[r2SCAN+SOC] MgTiZn (P4/nmm, tetragonal): computed band gap = 0.0 eV
[DFT-PBEsol] BaAu₂Sn₂ (I4/mmm, tetragonal), in the unit cell of BaAu₂Ga₂: N(E) within ~0.2 eV of EF = 0.398 states/eV per atom
[rigid-ion Morse (force field)] Ca₂TiGeO₆ (Fm-3m, cubic): V/N = 11 Å3/atom
[DFT-r2SCAN] Ba₃PbTa₂O₉ (P-3m1, trigonal): harmonic mean of the directional hole effective masses = 0.551 m0
[DFT-r2SCAN] MgCuZnCdSe₄ (I-4, tetragonal), under 2 GPa: length of lattice vector a = 5.767 Å, unit-cell edge length c = 11.38 Å, mass per unit volume = 5.105 g cm⁻³, ⟨dNN⟩ = 2.432 Å, shortest Se–neighbor distance in the first coordination shell = 2.376 Å, distance from Se to its farthest first-shell neighbor = 2.613 Å
[RPA@r2SCAN] CaAgPO₄ (I-4, tetragonal) (remark: doubtful: it includes the strain energy of another functional's geometry): heat of formation = -2.3 eV per atom
[rev-vdW-DF2] HfNbWAl₉ (Fmm2, orthorhombic): N(E) within ~0.4 eV of EF = 0.230 states/eV per atom
[mTASK] half-Heusler ZrPtPb: electron effective mass = 0.80 m0
[DFT-PBEsol] Ba8SbP3 (Amm2): V/N = 36 Å3/atom
[rMS-RPBEl] kesterite Ag₂ZnSiSe₄ (remark: doubtful): harmonic mean of the directional hole effective masses = 0.406 m0
[PBEsol+DMFT] TiMo₃CN₃ (P3m1, trigonal): largest long-lived d-shell local moment in the paramagnetic state = 0.160 μ_B, largest instantaneous d-shell moment m_inst = 1.698 μ_B, effective mass enhancement = 1.161
[HSE12s] CaLa₂AlO (P4/mmm, tetragonal): compression modulus = 66 GPa
[rVV10] GeH3Cl (Cmc21), at 4 GPa (remark: without LO-TO splitting): highest optical phonon frequency at Γ = 2202 cm⁻¹
[DFT-HSE06] Ga₂Al₃P₃As₂ (R3m, rhombohedral), ε_biax = +0.5% in the (0001) plane: computed band gap = 2.0 eV
[PET-OMAD-S (machine-learned potential)] ZrNi2P2 (P-3m1): single-crystal elastic constant C44 = 59.74 GPa, ν (Hill average) = 0.328, longitudinal wave velocity of the polycrystalline aggregate = 6.215 km s⁻¹, shear sound speed (polycrystalline) = 3.144 km s⁻¹, Debye temperature from elastic wave velocities = 435.0 K
[HISS] Sc₃Pt₂Zn (P4/mmm, tetragonal): V/N = 18 Å3/atom
[DFT-PBEsol] HfNbSi₂C₄ (P3m1, trigonal), ε_biax = -2.25% in the (0001) plane: N(E) within ~0.2 eV of EF = 0.390 states/eV per atom, ΔE vs. the undeformed cell = 14.46 meV atom⁻¹, mean in-plane normal stress in the tension-positive convention = -8.492 GPa
[DFT-r2SCAN] L1₂-ordered Pt₃Ag, ε_biax = +2.4% in the (001) plane (remark: doubtful): ΔE vs. the undeformed cell = 8.897 meV atom⁻¹
[r2SCAN+rVV10] Sn₂Ge₂Se₃Te (Pm, monoclinic), +1.5% uniaxial strain parallel to [010]: min. optical phonon freq. at Γ (imag. as negative) = 30.57 cm⁻¹
[r2SCAN+SOC] Ag₃Au (P6₃/mmc, hexagonal): V/N = 17 Å3/atom
[SevenNet-l3i5 (machine-learned potential)] MnSnAl (P42/mmc), on the lattice of MnGaAl (remark: without LO-TO splitting): highest optical phonon frequency at Γ = 392 cm⁻¹
[DFT-PBEsol] MgYPdAg (F-43m): V/N = 19 Å3/atom
[DFT-HSE06] Cd3MgS3Te (R3m): computed direct gap Eg,dir = 1.995 eV
[MACE-MPA-0 (machine-learned potential)] Ta₁₀VMo (I4/mmm, tetragonal): heat of formation = 0.0 eV per atom